First-principles data

Crystal & System & Method & Remark & Result \\
\hline
an extra N atom in amorphous TiN & in one cell, at the most stable site, with nearby atoms Ti 1.97, Ti 2.01, Ti 2.06, Ti 2.18, Ti 2.37 Å away & r2SCAN & a most stable site has a host atom moved to another place, and a lower one may have been missed; a learned potential made the glass & ω$_{min}$ of the three N vibrational modes in the frozen-host approximation 304 cm^-1; second-highest of the three vibrational frequencies of N in the frozen host 421 cm^-1; highest of the three N vibrational frequencies with host atoms fixed 646 cm^-1 \\
Si-terminated C49-TiSi$_2$(021) slab with N in a subsurface interstitial position & axes a < c < b, the most weakly bound atom of an adsorbed layer of 9.8 N atoms/nm² (8 per cell), with the others left on the surface, most stable site 2.37 to 4.73 Å deep & rev-vdW-DF2 & the real surface would probably be partly covered by its own adatoms; the layer reconstructs the surface, and other reconstructions may be lower & N vib. freq. (fixed host, min. of 3 modes) 394 cm^-1; N vibrational frequency (second highest of three modes, frozen lattice) 538 cm^-1; highest of the three vibrational frequencies of N (host atoms fixed) 687 cm^-1 \\
N adsorbed on W(110) & least strongly bound atom of the N adlayer (10.5 nm⁻², 6 per cell), lowest-energy site, other adatoms remaining on the surface & rev-vdW-DF2 & - & N vib. freq. (fixed host, min. of 3 modes) 428 cm^-1; N vibrational frequency (second highest of three modes, frozen lattice) 535 cm^-1; highest of the three vibrational frequencies of N (host atoms fixed) 642 cm^-1 \\
atomic N on the Si-terminated MnP-type RhSi(011) surface & axes b < a < c, the most weakly bound atom of an adsorbed layer of 5.1 N atoms/nm² (4 per cell), with the others left on the surface, most stable site & rev-vdW-DF2 & metastable, as a structure with another adatom moved lies lower & N vib. freq. (fixed host, min. of 3 modes) 196 cm^-1; N vibrational frequency (second highest of three modes, frozen lattice) 419 cm^-1; highest of the three vibrational frequencies of N (host atoms fixed) 737 cm^-1 \\
N adsorbed on Al-terminated Al$_3$Ti(110) & nitrogen coverage of 1.4 nm⁻², most stable position & rev-vdW-DF2 & - & N vib. freq. (fixed host, min. of 3 modes) 440 cm^-1; N vibrational frequency (second highest of three modes, frozen lattice) 534 cm^-1; highest of the three vibrational frequencies of N (host atoms fixed) 589 cm^-1 \\
subsurface interstitial N under the Al/Ir-terminated IrAl(110) surface & the most weakly bound atom of an adsorbed layer of 5.9 N atoms/nm² (3 per cell), with the others left on the surface, most stable site 2.15 to 4.3 Å deep & rev-vdW-DF2 & the layer reconstructs the surface, and other reconstructions may be lower; a whole plane shifted sideways, so it may depend on the slab's size & N vib. freq. (fixed host, min. of 3 modes) 331 cm^-1; N vibrational frequency (second highest of three modes, frozen lattice) 384 cm^-1; highest of the three vibrational frequencies of N (host atoms fixed) 797 cm^-1 \\
subsurface interstitial N under the stepped Ru(10-15) surface & 1.0 N atoms/nm², most stable site up to 2.15 Å deep & rev-vdW-DF2 & - & N vib. freq. (fixed host, min. of 3 modes) 299 cm^-1; N vibrational frequency (second highest of three modes, frozen lattice) 536 cm^-1; highest of the three vibrational frequencies of N (host atoms fixed) 766 cm^-1 \\
the transition state for diffusion of N into the Si/Ti-terminated TiSi(210) surface & axes b < c < a, 1.0 N atoms/nm², between its most stable site up to 2.15 Å deep and that 2.15 to 4.3 Å deep & rev-vdW-DF2 & - & wavenumber ν̃ of the lower of two localised N modes across the path in a static lattice 534 cm^-1; higher frequency of the two N modes orthogonal to the reaction coordinate in a rigid host 657 cm^-1 \\